DFT results

Task: estimate the ωB97X-D3(BJ) result for the TS of the oxidative addition RhCl(PF3)(g) + HF(g) → RhHClF(PF3)(g) (singlet PES).
Answer: length of the breaking F–H bond 1.35 Å, Mayer bond order of the breaking F–H bond 0.31, Rh-F distance (forming bond) 2.04 Å, BO_Mayer(Rh–F) of the forming bond 0.45, Rh-H distance (forming bond) 1.56 Å and BO_Mayer(Rh–H) of the forming bond 0.65